Simulation summary

* AgSi$_{15}$C$_{16}$ in Cm: DFT-r2SCAN bulk modulus 217 GPa
* Mg3V2O8 in Cmce: DFT-r2SCAN depth of the self-trapped hole's level 1.70 eV, hole self-trapping energy 0.60 eV
* Mg$_{36}$MoIr$_{17}$ in P4/mmm, without spin polarization: DFT-r2SCAN formation energy -0.29 eV/atom
* SrTi2Nb2O6 in P4/mmm: r2SCANh formation energy -2.88 eV/atom